W2TiVO8 (Immm, No. 71), +2.4% biaxial (001) strain at constant perpendicular cell length by DFT-PBE (remark: not the ground state; doubtful) -> net magnetic moment μ 0.22 Bohr magnetons per atom
Nb2TiRe (P2/m, No. 10) by DFT-PBE -> N(E) within ~0.2 eV of EF 1.021 states/eV per atom
erbium disilicide (ErSi2) (P6/mmm, No. 191), [0001] axis strained uniaxially by -2% by MACE-MPA-0 (machine-learned potential) -> volume 18.6 Å³ per atom
In2NP (P-6m2, No. 187) by DFT-PBEsol (remark: doubtful) -> N(E) within ~0.2 eV of EF 0.202 states/eV per atom
Hf3C2 (P63/mmc), at 6 GPa by rVV10 -> calculated band gap 0.00 eV
tetragonal diiron arsenide by DFT-PBEsol -> N(E) within ~0.2 eV of EF 0.939 states/eV per atom, spin polarization P close to the Fermi level -71.75 %, maximum local spin moment 2.464 μ_B [lab value: ordered moment 1.28 μB (Cu2Sb type, for Fe, site M(I))]
Ga7AlP6Sb2 (Pm, No. 6), -3% biaxial (001) strain at constant perpendicular cell length by DFT-PBEsol (remark: doubtful: the gap is so narrow that the bands may be crossed or inverted) -> calculated Eg^dir 0.110 eV
W2Mo2Se7Te (P3m1, No. 156), +3% biaxial (0001) strain at constant perpendicular cell length by PBE+D3(BJ) -> average distance from each atom to its closest neighbor 2.571 angstrom, minimum first-shell distance around W 2.562 angstrom, largest W–ligand distance in the first coordination shell 2.563 angstrom
AlGa2SbAs2 (P3m1), +3% biaxial strain in the (10-10) plane by DFT-PBEsol -> calculated band gap 0.00 eV
cubic perovskite strontium tin oxide by TASK -> calculated band gap 3.01 eV [lab value: SrSnO3 (perovskite, Pnma): optical gap 4.06 eV]
Pt3PdSi4 (Pm, No. 6), uniaxial [100] strain of +2%, laterally clamped by DFT-PBE -> calculated band gap 0.00 eV
Ba2ZnMoO6 (Fm-3m), at 16 GPa by DFT-r2SCAN -> lowest optical-branch frequency at the BZ center (negative for an imaginary mode) 141.8 cm⁻¹, one-third of the trace of the high-frequency dielectric tensor 5.024, orientationally averaged refractive index in the long-wavelength limit 2.241, linear birefringence (e-ray index minus o-ray index) 0.000